Computed values

At the r²SCAN+rVV10 level, polar orthorhombic (Pca21) Hf0.5Zr0.5O2 with Ba on 3.12% of the cation sites and compensating vacancies on 1.56% of the O sites ((111) film at +1% biaxial strain, one quasi-random Zr16Hf15BaO63 cell, single domain, axis 1 the long one and 3 along the polarization as counted from fluorite) (remark: not checked against measurements) shows a d<sub>33</sub>,eff of a clamped film along the film normal of -2.22 pm/V.

According to r²SCAN+rVV10, polar orthorhombic (Pca21) ZrO<sub>2</sub> with Y on 6.25% of the cation sites and compensating vacancies on 1.56% of the O sites (ε<sub>biax</sub> = -2%, (111) film, one Zr<sub>30</sub>Y<sub>2</sub>O<sub>63</sub> SQS, monodomain, axes: 1 long, 3 along P (P = 0 in fluorite)) (remark: not checked against measurements) has a d<sub>33</sub>,eff of a clamped film along the film normal of -3.87 pm/V.

At the r²SCAN level, polar orthorhombic (Pca21) Hf<sub>0.5</sub>Zr<sub>0.5</sub>O<sub>2</sub> with Gd on 6.25% of the cation sites and compensating vacancies on 1.56% of the O sites (ε<sub>biax</sub> = +1%, (111) film, one Hf<sub>15</sub>Zr<sub>15</sub>Gd<sub>2</sub>O<sub>63</sub> SQS, monodomain, axes: 1 long, 3 along P (P = 0 in fluorite)) (remark: not checked against measurements) shows a d<sub>33</sub>,eff of a clamped film along the film normal of -1.69 pm/V.

At the r²SCAN level, wurtzite-structure AlN containing 16.7 at.% magnesium and 16.7 at.% hafnium relative to total cations ((0001) film, +2% biaxial strain, one Al<sub>32</sub>Mg<sub>8</sub>Hf<sub>8</sub>N<sub>48</sub> SQS, single-domain) (remark: the same calculation in r2SCAN+rVV10 missed its lab check) shows a d<sub>33</sub>,eff of a clamped film along the film normal of 16.52 pm/V.

At the r²SCAN level, wurtzite-structure GaN containing 16.7 at.% magnesium and 16.7 at.% hafnium relative to total cations ((0001) film, +2% biaxial strain, one Ga<sub>32</sub>Mg<sub>8</sub>Hf<sub>8</sub>N<sub>48</sub> SQS, single-domain) (remark: the same calculation in r2SCAN+rVV10 missed its lab check) shows a d<sub>33</sub>,eff of a clamped film along the film normal of 10.50 pm/V.

According to LDA, polar orthorhombic (Pca21) ZrO<sub>2</sub> with La on 6.25% of the cation sites and compensating vacancies on 1.56% of the O sites (ε<sub>biax</sub> = -2%, (111) film, one Zr<sub>30</sub>La<sub>2</sub>O<sub>63</sub> SQS, monodomain, axes: 1 long, 3 along P (P = 0 in fluorite)) (remark: not checked against measurements) has a d<sub>33</sub>,eff of a clamped film along the film normal of -6.96 pm/V.

At the PBEsol level, wurtzite AlN with Ca on 8.33% of the cation sites and Zr on 8.33% of the cation sites ((0001) film at 0% biaxial strain, one quasi-random Al40Ca4Zr4N48 cell, single domain) (remark: the same calculation in r2SCAN+rVV10 missed its lab check) shows a d<sub>33</sub>,eff of a clamped film along the film normal of 7.00 pm/V.

At the r²SCAN+rVV10 level, silicon-doped ZrO<sub>2</sub> in the polar Pca2_1 phase, Si on 6.25% of cation sites (ε<sub>biax</sub> = -3%, (001) film, one Zr<sub>30</sub>Si<sub>2</sub>O<sub>64</sub> SQS, monodomain, axes: 1 long, 3 along P (P = 0 in fluorite)) (remark: not checked against measurements; functionals disagree widely) shows a d<sub>33</sub>,eff of a clamped film along the film normal of 0.01 pm/V.

At the PBEsol level, polar orthorhombic (Pca21) Hf<sub>0.5</sub>Zr<sub>0.5</sub>O<sub>2</sub> with La on 12.5% of the cation sites and compensating vacancies on 3.12% of the O sites (ε<sub>biax</sub> = +2%, (111) film, one Hf<sub>14</sub>Zr<sub>14</sub>La<sub>4</sub>O<sub>62</sub> SQS, monodomain, axes: 1 long, 3 along P (P = 0 in fluorite)) (remark: not checked against measurements; the polar phase is strongly distorted) shows a d<sub>33</sub>,eff of a clamped film along the film normal of 0.28 pm/V.

At the r²SCAN level, w-ZnO ((0001) film strained biaxially by +1%, no domain walls) (remark: not checked against measurements; may be wrong, to judge by measurements) shows a d<sub>33</sub>,eff of a clamped film along the film normal of 6.98 pm/V.

At the r²SCAN+rVV10 level, tin-doped HfO<sub>2</sub> in the polar Pca2_1 phase, Sn on 6.25% of cation sites (ε<sub>biax</sub> = -2%, (111) film, one Hf<sub>30</sub>Sn<sub>2</sub>O<sub>64</sub> SQS, monodomain, axes: 1 long, 3 along P (P = 0 in fluorite)) (remark: not checked against measurements) shows a d<sub>33</sub>,eff of a clamped film along the film normal of -2.52 pm/V.

At the r²SCAN+rVV10 level, polar orthorhombic (Pca21) HfO<sub>2</sub> with La on 12.5% of the cation sites and compensating vacancies on 3.12% of the O sites (ε<sub>biax</sub> = -2%, (001) film, one Hf<sub>28</sub>La<sub>4</sub>O<sub>62</sub> SQS, monodomain, axes: 1 long, 3 along P (P = 0 in fluorite)) (remark: not checked against measurements; the polar phase is strongly distorted) shows a d<sub>33</sub>,eff of a clamped film along the film normal of 0.58 pm/V.

According to r²SCAN+rVV10, polar orthorhombic (Pca21) Hf0.5Zr0.5O2 with Ca on 6.25% of the cation sites and compensating vacancies on 3.12% of the O sites ((001) film at +2% biaxial strain, one quasi-random Hf15Zr15Ca2O62 cell, single domain, axis 1 the long one and 3 along the polarization as counted from fluorite) (remark: not checked against measurements) has a d<sub>33</sub>,eff of a clamped film along the film normal of -5.13 pm/V.

According to r²SCAN, wurtzite ZnO with Mg on 16.7% of the cation sites ((0001) film at -2% biaxial strain, one quasi-random Zn40Mg8O48 cell, single domain) (remark: the same calculation in r2SCAN+rVV10 missed its lab check) has a d<sub>33</sub>,eff of a clamped film along the film normal of 4.21 pm/V.

At the PBEsol level, polar orthorhombic (Pca21) ZrO<sub>2</sub> with Ba on 3.12% of the cation sites and compensating vacancies on 1.56% of the O sites (ε<sub>biax</sub> = +1%, (111) film, one Zr<sub>31</sub>BaO<sub>63</sub> SQS, monodomain, axes: 1 long, 3 along P (P = 0 in fluorite)) (remark: not checked against measurements) shows a d<sub>33</sub>,eff of a clamped film along the film normal of -2.12 pm/V.

According to r²SCAN, polar orthorhombic (Pca21) Hf<sub>0.5</sub>Zr<sub>0.5</sub>O<sub>2</sub> with Mg on 3.12% of the cation sites and compensating vacancies on 1.56% of the O sites (ε<sub>biax</sub> = -3%, (001) film, one Zr<sub>16</sub>Hf<sub>15</sub>MgO<sub>63</sub> SQS, monodomain, axes: 1 long, 3 along P (P = 0 in fluorite)) (remark: not checked against measurements; functionals disagree widely) has a d<sub>33</sub>,eff of a clamped film along the film normal of -0.10 pm/V.

At the LDA level, polar orthorhombic (Pca21) ZrO2 with Lu on 6.25% of the cation sites and compensating vacancies on 1.56% of the O sites ((001) film at +2% biaxial strain, one quasi-random Zr30Lu2O63 cell, single domain, axis 1 the long one and 3 along the polarization as counted from fluorite) (remark: not checked against measurements) shows a d<sub>33</sub>,eff of a clamped film along the film normal of -6.15 pm/V.

According to PBEsol, polar orthorhombic HfO<sub>2</sub> (space group Pca2₁) ((001)-oriented film, ε = +3% (biaxial), monodomain, x1 along the long cell axis, x3 along P referenced to fluorite) (remark: not checked against measurements) has a d<sub>33</sub>,eff of a clamped film along the film normal of -7.22 pm/V.

At the r²SCAN+rVV10 level, polar orthorhombic (Pca21) HfO<sub>2</sub> with Sr on 6.25% of the cation sites and compensating vacancies on 3.12% of the O sites (ε<sub>biax</sub> = -2%, (111) film, one Hf<sub>30</sub>Sr<sub>2</sub>O<sub>62</sub> SQS, monodomain, axes: 1 long, 3 along P (P = 0 in fluorite)) (remark: not checked against measurements) shows a d<sub>33</sub>,eff of a clamped film along the film normal of -6.68 pm/V.

According to PBEsol, wurtzite-structure AlN containing 8.33 at.% magnesium and 8.33 at.% titanium relative to total cations ((0001) film, +2% biaxial strain, one Al<sub>40</sub>Mg<sub>4</sub>Ti<sub>4</sub>N<sub>48</sub> SQS, single-domain) (remark: the same calculation in r2SCAN+rVV10 missed its lab check) has a d<sub>33</sub>,eff of a clamped film along the film normal of 11.19 pm/V.

At the r²SCAN level, wurtzite-structure GaN containing 8.33 at.% zinc and 8.33 at.% silicon relative to total cations ((0001) film, +2% biaxial strain, one Ga<sub>40</sub>Zn<sub>4</sub>Si<sub>4</sub>N<sub>48</sub> SQS, single-domain) (remark: the same calculation in r2SCAN+rVV10 missed its lab check) shows a d<sub>33</sub>,eff of a clamped film along the film normal of 2.64 pm/V.

According to PBEsol, w-GaN:Sc with Sc at 58.3% of cation sites (single-domain, fully relaxed Sc<sub>28</sub>Ga<sub>20</sub>N<sub>48</sub> supercell, one special quasi-random structure) (remark: the same calculation in r2SCAN+rVV10 missed its lab check) has a thin-film piezoelectric coefficient d33,f along c, substrate-clamped of 39.93 pm/V.

According to PBEsol, polar orthorhombic (Pca21) Hf<sub>0.5</sub>Zr<sub>0.5</sub>O<sub>2</sub> with Sr on 3.12% of the cation sites and compensating vacancies on 1.56% of the O sites (ε<sub>biax</sub> = +2%, (111) film, one Zr<sub>16</sub>Hf<sub>15</sub>SrO<sub>63</sub> SQS, monodomain, axes: 1 long, 3 along P (P = 0 in fluorite)) (remark: not checked against measurements) has a d<sub>33</sub>,eff of a clamped film along the film normal of -0.87 pm/V.

According to LDA, polar orthorhombic (Pca21) Hf0.5Zr0.5O2 with Ge on 9.38% of the cation sites (stress-free, one quasi-random Zr15Hf14Ge3O64 cell, single domain, axis 1 the long one and 3 along the polarization as counted from fluorite) (remark: not checked against measurements) has a thin-film piezoelectric coefficient d33,f along c, substrate-clamped of -4.56 pm/V.